Calculated properties

gas-phase reaction e + BH2Br → BHBr + H⁺ + 2e / r2SCAN-D4//ωB97X-D3(BJ) (remark: not checked against measurements) / thermodynamic threshold (T = 0 K) 17.81 eV
the gas-phase dissociative electron attachment e⁻ + AsH(tBu) → As(tBu) + H⁻ / r2SCAN-D4//ωB97X-D3(BJ) (remark: not checked against measurements) / thermodynamic threshold (T = 0 K) 2.23 eV